{"compound": "Ta4Ir4Al7Pb", "space_group": "Fmm2", "system": "close pair", "method": "r²SCAN", "shortest distance between the two Pb atoms [Å]": 3.106}